SrAl2Si2 (P-3m1), Ga substituting for Al, 1 in 12 by DFT (PBE) → density of electronic states g(E) within roughly 0.4 eV on either side of the Fermi level 0.152 states/eV per atom
NbSiC2 (P3m1), As substituting for C (next to 4 Si), 1 in 16 by DFT (PBE) → density of electronic states g(E) within roughly 0.4 eV on either side of the Fermi level 0.311 states/eV per atom
Pd1 S6 Ta2 (C2/m, #12), P replacing S (P_S) (site 1 of 3), on 1 of 18 sublattice sites by PBE+D3(BJ) → density of electronic states g(E) within roughly 0.4 eV on either side of the Fermi level 0.224 states/eV per atom
Al3 As2 Ga1 N2 (R3m, #160), neutral Ga-on-As antisite (Ga_As) (next to 4 Al), 32-atom host supercell by DFT (PBEsol) → density of electronic states g(E) within roughly 0.4 eV on either side of the Fermi level 0.157 states/eV per atom